First-principles data

CoPt4Ge3 in I4/mmm | SOGGA | electronic DOS in a window of about ±0.4 eV centered on the Fermi energy: 0.665 states/eV per atom | largest atomic spin magnetic moment: 1.470 μB
orthorhombic PdNbSi in Pnma | HSE06 | electronic DOS in a window of about ±0.4 eV centered on the Fermi energy: 0.421 states/eV per atom
monoclinic GaNi2S3 in Cc | r²SCAN | electronic DOS in a window of about ±0.4 eV centered on the Fermi energy: 0.773 states/eV per atom
orthorhombic CrScB4 in Cmmm | OFR2 | electronic DOS in a window of about ±0.4 eV centered on the Fermi energy: 0.238 states/eV per atom
monoclinic Bi2PtPdO8 in P2/m, +1% biaxial strain in the (100) plane, other dimensions held | r²SCAN | electronic DOS in a window of about ±0.4 eV centered on the Fermi energy: 0.353 states/eV per atom
orthorhombic Sb5B2P5As2 in Imm2, on the lattice of In5B2P5As2 | BLYP | electronic DOS in a window of about ±0.4 eV centered on the Fermi energy: 0.409 states/eV per atom
orthorhombic NbTiSb in Pnma | vdW-DF3-opt1 | electronic DOS in a window of about ±0.4 eV centered on the Fermi energy: 0.635 states/eV per atom
tetragonal Pb4VTaNb2Sb4 in I4mm | MGGAC | electronic DOS in a window of about ±0.4 eV centered on the Fermi energy: 0.388 states/eV per atom | spin polarization near E_F: -2.30 % | largest atomic spin magnetic moment: 2.222 μB
orthorhombic Sn3Pt2IrRu3Ti3 in Imm2 | HSE06 (remark: doubtful: the average over energy may be far from the value at the Fermi level itself, and can even change the other way) | electronic DOS in a window of about ±0.4 eV centered on the Fermi energy: 0.226 states/eV per atom
monoclinic Mo3TiAs8 in Pm | PBEsol | electronic DOS in a window of about ±0.4 eV centered on the Fermi energy: 0.420 states/eV per atom
cubic Ga3Li in Pm-3m | LDA | electronic DOS in a window of about ±0.4 eV centered on the Fermi energy: 0.291 states/eV per atom
tetragonal CuLi5Y4La2 in I4/mmm | vdW-DF2 | electronic DOS in a window of about ±0.4 eV centered on the Fermi energy: 1.215 states/eV per atom
monoclinic AlGaNSb in Pm | PBEsol | electronic DOS in a window of about ±0.4 eV centered on the Fermi energy: 0.248 states/eV per atom | relative energy vs. Pmc21 ordering: 19.73 meV atom⁻¹
orthorhombic Mg2Ge in Pnma, +1.6% biaxial strain in the (001) plane, other dimensions held | r²SCAN | electronic DOS in a window of about ±0.4 eV centered on the Fermi energy: 0.154 states/eV per atom | E_strain: 4.096 meV atom⁻¹ | mean in-plane stress σ_∥ (positive = tensile): 2.065 GPa
WCo3 in R-3m | r²SCAN | electronic DOS in a window of about ±0.4 eV centered on the Fermi energy: 0.587 states/eV per atom | spin polarization near E_F: -9.37 % | largest atomic spin magnetic moment: 0.832 μB
FePtP6 in C2/m | PBEsol | electronic DOS in a window of about ±0.4 eV centered on the Fermi energy: 0.094 states/eV per atom
rhombohedral CoOsZr2 in R-3m, +3% biaxial strain in the (110) plane, other dimensions held | HISS (remark: not the ground state) | electronic DOS in a window of about ±0.4 eV centered on the Fermi energy: 0.389 states/eV per atom | largest atomic spin magnetic moment: 1.900 μB
monoclinic PdNiPt10 in P2/m | PBEsol+SOC | electronic DOS in a window of about ±0.4 eV centered on the Fermi energy: 1.224 states/eV per atom | largest atomic spin magnetic moment: 0.427 μB | largest single-atom μ_orb (magnitude): 0.011 μB
rhombohedral Ge4P5N3 in R3, on the lattice of Sn4P5N3 | HSE06 | electronic DOS in a window of about ±0.4 eV centered on the Fermi energy: 0.198 states/eV per atom
tetragonal Zn2CuRu in P4/mmm | rMS-RPBEl | electronic DOS in a window of about ±0.4 eV centered on the Fermi energy: 0.594 states/eV per atom
orthorhombic GaZnPdIr2FeTi2 in I2_12_12_1, +2.4% uniaxial strain along [100], other dimensions held | r²SCAN | electronic DOS in a window of about ±0.4 eV centered on the Fermi energy: 0.458 states/eV per atom | spin polarization near E_F: -9.80 % | largest atomic spin magnetic moment: 1.682 μB
cubic Fe3Mn in Fm-3m | HSE06 | electronic DOS in a window of about ±0.4 eV centered on the Fermi energy: 0.492 states/eV per atom | spin polarization near E_F: -62.68 % | largest atomic spin magnetic moment: 3.545 μB
orthorhombic Fe2RhNiMg4Sb4 in I222 | r²SCAN | electronic DOS in a window of about ±0.4 eV centered on the Fermi energy: 0.414 states/eV per atom | spin polarization near E_F: -9.97 % | largest atomic spin magnetic moment: 2.657 μB
trigonal TlMgO6Br in P312 | SCAN | electronic DOS in a window of about ±0.4 eV centered on the Fermi energy: 0.454 states/eV per atom